{"compound": "gaseous Si(nPr)Cl3", "system": "name: trichloro(propyl)silane", "method": "binary-encounter-Bethe (BEB) theory on Hartree-Fock orbitals with an ωB97M-V threshold", "remark": "this method missed its lab check", "maximum total ionisation cross section by electron impact [Å²]": 19.1}
{"compound": "H-H bond scission in adsorbed H₂ to give 2 H* on Mo(321) precovered by 7.2 Br nm⁻²", "system": "surface cell area 1.11 nm²", "method": "r2SCAN+rVV10//rev-vdW-DF2", "remark": "the same calculation in rev-vdW-DF2 missed its lab check on clean surfaces' barriers", "activation barrier relative to the adsorbed reactant [eV]": 0.09, "reverse activation energy relative to the separately adsorbed products [eV]": 1.47, "apparent activation energy relative to the gas-phase reactant [eV]": -0.25, "ΔE_a,app (covered − clean), with gas-phase reference states [eV]": 0.31}
{"compound": "monoclinic HfO₂", "space_group": "No. 14", "system": "Cuᵢ-Al_Hf complex, charge +3, spin 1/2, about C1 symmetry, nucleus: Cu with 5 O at 1.80 to 2.36 Å, 1 Al at 2.53 Å and 1 Hf at 2.68 Å, part of the defect, 3.24 Å from the atom with the most spin", "method": "r2SCAN on HSE06 geometries", "remark": "not checked against measurements", "e²Qq/h for ⁶³Cu [MHz]": 69.4}
{"compound": "substitutional Pt at the Si site 0.7 Å below the Si/Ti-terminated TiSi(210) surface", "system": "b < c < a setting", "method": "rev-vdW-DF2", "Pt height above the topmost atoms of the clean surface [Å]": -0.76, "Pt offset from the lattice site [Å]": 0.11, "nearest Pt–Si separation [Å]": 2.44, "nearest Pt–Ti separation [Å]": 2.48, "Bader net atomic charge Q(Pt) [e]": -1.85, "maximum host-atom displacement Δr_max [Å]": 0.08}